Simulation summary

According to WC, HfTi2Zn2Al2 (C2/m) has a density of states within about 0.4 eV of the Fermi level of 0.756 states/eV per atom.
According to LDA, MnGa6 (Cmcm) has a density of states within about 0.4 eV of the Fermi level of 0.335 states/eV per atom.
According to r2SCAN, Ga4Al2N5As (Cm) (remark: doubtful) has a density of states within about 0.4 eV of the Fermi level of 0.034 states/eV per atom.
According to TASK, Ge5Te6 (R-3m) (-1% biaxial strain in the (0001) plane) has a density of states within about 0.4 eV of the Fermi level of 0.400 states/eV per atom.
According to PBEsol, Y5Rh2O12 (C2/m) has a density of states within about 0.4 eV of the Fermi level of 0.401 states/eV per atom and a spin polarisation near the Fermi level of -25.07 %.
According to PBEsol, HfRuGe (Ima2) has a density of states within about 0.4 eV of the Fermi level of 0.378 states/eV per atom and an energy relative to the P-62m structure of -14.32 meV/atom.
At the HSE12s level, Ti5Co2 (C2/c) (ε_[010] = -1%, uniaxial) (remark: doubtful: the average over energy may be far from the value at the Fermi level itself, and can even change the other way) shows a density of states within about 0.4 eV of the Fermi level of 0.482 states/eV per atom.
According to vdW-DF-cx, La9Rh2Sn3 (P-3m1) has a density of states within about 0.4 eV of the Fermi level of 0.948 states/eV per atom.
According to OFR2, AgAuGa2Se8 (P-1) has a density of states within about 0.4 eV of the Fermi level of 0.375 states/eV per atom.
At the r2SCAN level, Pt2Cu4Al9 (P-3m1) (fixed Ni2Cu4Al9 cell) shows a density of states within about 0.4 eV of the Fermi level of 0.217 states/eV per atom.
At the r2SCAN level, La18Ir3CoNi2 (P-1) (at 6 GPa) shows a density of states within about 0.4 eV of the Fermi level of 1.000 states/eV per atom.
At the LDA level, SrLi2Y3S6 (C2/m) shows a density of states within about 0.4 eV of the Fermi level of 0.239 states/eV per atom.
At the PBEsol level, PtAlO4 (I41md) shows a density of states within about 0.4 eV of the Fermi level of 0.447 states/eV per atom.
At the PBEsol level, MgY2Ni9 (R3m) ((10-10) biaxial strain, ε = +0.75%) shows a density of states within about 0.4 eV of the Fermi level of 1.028 states/eV per atom, a spin polarisation near the Fermi level of -15.79 %, a largest spin moment on one atom of 0.215 μB, an energy relative to the unstrained cell of 1.185 meV/atom and a mean in-plane stress, positive in tension of 1.821 GPa.
At the LDA level, NbWMn2 (P4/mmm) (ordered P4/mmm structure with 67% unlike-atom pairs) shows a density of states within about 0.4 eV of the Fermi level of 1.341 states/eV per atom.
At the MN15-L level, Au9In3Bi2Sb (R3) (at 4 GPa) shows a density of states within about 0.4 eV of the Fermi level of 0.319 states/eV per atom.